DFT results

| Crystal | Symmetry | Case | Functional | Remark | Result | experimental value |
|---|---|---|---|---|---|---|
| AgCl6CsRu | P312, No. 149 | - | DFT (r2SCAN) | - | maximum local spin moment 1.333 Bohr magnetons | - |
| AsMnOZn | P4/nmm, No. 129 | spin-parallel state | DFT (LDA) | - | maximum local spin moment 3.317 Bohr magnetons | - |
| Ca3CoO | Pm-3m, No. 221 | UUD spin structure | DFT (r2SCAN) | - | maximum local spin moment 2.041 Bohr magnetons | - |
| chromium antimonate (CrSbO4) | Cmmm, No. 65 | - | hybrid DFT (HSE06) | - | maximum local spin moment 2.867 Bohr magnetons | - |
| Cr5CsSe8 | C2/m, No. 12 | pressurized to 2 GPa | hybrid DFT (HSE06) | - | maximum local spin moment 3.190 Bohr magnetons | - |
| Cl4MnSr | P2/m, No. 10 | UUD spin structure | rev-vdW-DF2 | - | maximum local spin moment 4.444 Bohr magnetons; energy relative to the ferromagnetically initialized state -0.604 meV per Mn atom | - |
| Li14Mn2O9 | P-3, No. 147 | under biaxial strain of +2% in the (0001) plane | AM05 | - | maximum local spin moment 4.136 Bohr magnetons | - |
| HfSe2Te2V | P-3m1, No. 164 | - | PBEsol+SOC | - | maximum local spin moment 1.408 Bohr magnetons; maximum absolute local orbital moment 0.032 Bohr magnetons | - |
| Se7TeVW3 | P3m1, No. 156 | - | TASK | - | maximum local spin moment 1.300 Bohr magnetons | - |
| hexagonal gadolinium oxide | - | shear strain of +5.4% between the [11-20] and [1-100] directions | DFT (r2SCAN) | - | maximum local spin moment 6.752 Bohr magnetons; E(ε) − E(0) 6.719 meV/atom; shearing stress 2.837 GPa | - |
| silver chromium thiophosphate (AgCrP2S6) | P2/c, No. 13 | uniaxial [001] strain of -1.2% | hybrid DFT (HSE06) | not the ground state | maximum local spin moment 2.881 Bohr magnetons | - |
| MgVF6 | C2/m | +1% biaxial strain in the (100) plane | r²SCAN+D3(BJ) | - | maximum local spin moment 0.837 Bohr magnetons | - |
| GeMnNi | P63/mmc, No. 194 | 90-degree spiral spin configuration | WC | - | maximum local spin moment 2.819 Bohr magnetons | - |
| terbium oxyselenide (Tb2O2Se) | I4/mmm, No. 139 | - | DFT (r2SCAN) | - | maximum local spin moment 5.814 Bohr magnetons | Tb2O2Se (P-3m1): ordered moment = 6.5 μB (for Tb, 1.5 K) |
| C12H8Br2CuN4 | P-1, No. 2 | - | DFT (LDA) | - | maximum local spin moment 0.452 Bohr magnetons | - |
| nickel pyrovanadate (Ni2V2O7) | C2/c, No. 15 | - | SOGGA | not the ground state | maximum local spin moment 1.508 Bohr magnetons | - |
| ZrV3O8 | Cm | - | hybrid DFT (HSE06) | - | maximum local spin moment 1.123 Bohr magnetons | - |
| Co2PtSc | P4/mmm, No. 123 | 90-degree spiral spin configuration | hybrid DFT (HSE06) | - | maximum local spin moment 1.782 Bohr magnetons | - |
| FeLu3MnO14Sb3 | R-3m, No. 166 | fixed La3MnFeSb3O14 cell | hybrid DFT (HSE06) | - | maximum local spin moment 4.607 Bohr magnetons | - |
| RbMgCrCl6 | P312 | on the lattice of RbMgCrBr6 | HLE16 | - | maximum local spin moment 3.545 Bohr magnetons | - |
| Cl6NiTi | P-31m, No. 162 | - | r²SCAN+rVV10 | - | maximum local spin moment 1.519 Bohr magnetons | - |
| PtU | Cmcm, No. 63 | - | TM | doubtful: a label or description may not fit the structure that was computed | maximum local spin moment 1.059 Bohr magnetons | - |
| V4Nb2MoWSe16 | Amm2 | - | hybrid DFT (HSE06) | - | maximum local spin moment 1.357 Bohr magnetons | - |
| O6V2Zr | Cm, No. 8 | spin-parallel state | DFT-PBEsol | - | maximum local spin moment 1.117 Bohr magnetons | - |